Calculated properties

beta-gallium oxide, lithium–beryllium defect pair (Liᵢ–Be_Ga), charge +1, spin 1/2, on the Ga site with 4 O at a mean 1.84 Å, about Cs symmetry, nucleus: O with 1 Li at 1.97 Å and 2 Ga at 2.07 to 2.08 Å, with the most spin by r2SCAN on HSE06 geometries (remark: in a test radical the isotropic part was over 25% off the all-electron value) -> isotropic ¹⁷O hyperfine coupling a -92.6 MHz, axial ¹⁷O hyperfine coupling b (A∥ = a + 2b) -115 MHz